According to AM05, Sr2BiF2 [I4/mmm] has a DOS near EF (about ±0.2 eV) of 0.150 states/eV per atom.
According to r²SCAN+SOC, Sc4Au3In [R-3m] has a DOS near EF (about ±0.2 eV) of 0.656 states/eV per atom.
According to HSE06, Ru2Ni [P-3m1] (+2.4% equibiaxial strain in (0001), other strain components zero) has a DOS near EF (about ±0.2 eV) of 0.972 states/eV per atom and a mean magnitude of the group velocity on the Fermi surface of 4.945 10⁵ m/s.
According to HSE12s, Ca2AgGa [Fm-3m] has a DOS near EF (about ±0.2 eV) of 0.535 states/eV per atom, a mean magnitude of the group velocity on the Fermi surface of 7.549 10⁵ m/s, a shear modulus (VRH average) of 21.61 GPa, a Young's modulus E in the Hill approximation of 54.25 GPa, an elastic modulus C11 of 52.13 GPa and an elastic modulus C12 of 29.34 GPa.
At the PBEsol+SOC level, MnNi3Ga2 [P-3m1] shows a DOS near EF (about ±0.2 eV) of 0.606 states/eV per atom, a max. atomic spin moment ms of 3.336 Bohr magnetons and a largest single-atom μ_orb (magnitude) of 0.015 Bohr magnetons.
At the PBEsol level, CaAg5Mg [I-4m2] shows a DOS near EF (about ±0.2 eV) of 0.396 states/eV per atom, a shear modulus (VRH average) of 25.84 GPa, a Young's modulus E in the Hill approximation of 69.75 GPa, an elastic modulus C11 of 109.2 GPa, an elastic modulus C12 of 73.01 GPa and an elastic modulus C13 of 47.55 GPa.
According to PBEsol+SOC, ordered MoGe0.25Sn0.75 [P-43m] has a DOS near EF (about ±0.2 eV) of 0.745 states/eV per atom, a max. atomic spin moment ms of 1.824 Bohr magnetons and a largest single-atom μ_orb (magnitude) of 0.030 Bohr magnetons.
According to PBEsol, Mg2RuGa [P63/mmc] has a DOS near EF (about ±0.2 eV) of 0.493 states/eV per atom.
At the PBEsol level, Mn3Rh [Pm-3m] (+2.25% biaxial strain in the (001) plane, other dimensions held) (remark: doubtful) shows a DOS near EF (about ±0.2 eV) of 0.870 states/eV per atom, a mean magnitude of the group velocity on the Fermi surface of 3.705 10⁵ m/s, a spin polarization around the Fermi energy of -17.49 %, a max. atomic spin moment ms of 2.426 Bohr magnetons, an E_strain of -102.2 meV atom⁻¹ and an average in-plane normal stress (+ tensile, − compressive) of -0.509 GPa. Measurements on unstrained Mn3Rh (cubic, Pm-3m) find an ordered moment of 3.5 μB (for Mn, 4.2 K).
According to PBEsol, InPd2Cu [Fm-3m] has a DOS near EF (about ±0.2 eV) of 0.408 states/eV per atom and a mean magnitude of the group velocity on the Fermi surface of 7.970 10⁵ m/s.
According to AM05, YSc2GaN [P4/mmm] has a DOS near EF (about ±0.2 eV) of 0.429 states/eV per atom.
According to LDA, Rh [P63/mmc] ((0001) in-plane biaxial strain of -2%) has a DOS near EF (about ±0.2 eV) of 1.333 states/eV per atom, an E_strain of 22.00 meV atom⁻¹ and an average in-plane normal stress (+ tensile, − compressive) of -14.27 GPa.